According to HSE06+D3, POI₃ (#31) (+0.5% uniaxial strain parallel to [001]) (remark: doubtful: the cell may not be fully relaxed) has a shortest center-to-vertex distance in the I coordination polyhedron of 2.412 Å and a distance from iodine to the furthest atom in its first coordination sphere of 2.911 Å.
At the r²SCAN+rVV10 level, CoI₃ (#12) shows a shortest center-to-vertex distance in the I coordination polyhedron of 2.588 Å and a distance from iodine to the furthest atom in its first coordination sphere of 2.599 Å.
At the r²SCAN+D3(BJ) level, C₂I₄O₂Pt₂ (#15) shows a shortest center-to-vertex distance in the I coordination polyhedron of 2.625 Å and a distance from iodine to the furthest atom in its first coordination sphere of 2.654 Å.
At the HSE06+D3 level, TaNbI6Br2 (C2) shows a shortest center-to-vertex distance in the I coordination polyhedron of 2.679 Å and a distance from iodine to the furthest atom in its first coordination sphere of 2.917 Å.
At the r²SCAN+D3(BJ) level, I2Br (C2) shows a shortest center-to-vertex distance in the I coordination polyhedron of 2.713 Å and a distance from iodine to the furthest atom in its first coordination sphere of 2.883 Å.
According to r²SCAN+rVV10, CdGeI₄ (#12) has a shortest center-to-vertex distance in the I coordination polyhedron of 2.999 Å and a distance from iodine to the furthest atom in its first coordination sphere of 3.011 Å.